Computed values

- ordered Ta₀.₈₇₅Nb₀.₁₂₅C [C2/m], (001) in-plane biaxial strain of -1%: DFT-PBE maximum first-shell bond length around niobium 2.250 angstrom, out-of-plane strain normal to (001) 0.689 %